clean a-InGaZnO4 slab, surface Zn atom (bonded to 4 O; 1.8 Å below the adsorbate-free surface's top heavy atom) beside reacted GaEt3 (split into C4H10Ga (on O) and C2H5 (on Ga)), coverage 0.86 per nm²; r²SCAN+rVV10 (remark: one small patch, and a learned potential made the glass; other products may be lower); shortest Zn–O bond length: 1.92 Å; distance from Zn to its farthest bonded O neighbor: 2.14 Å
hydroxylated wurtzite ZnO(10-10), with 3.0 terminal OH, 3.0 bridging OH and 3.0 H2O per nm², surface Zn atom (bonded to 4 O; 1.6 Å below the surface's top heavy atom; one of 8 alike); r²SCAN+rVV10; shortest Zn–O bond length: 1.91 Å; distance from Zn to its farthest bonded O neighbor: 2.02 Å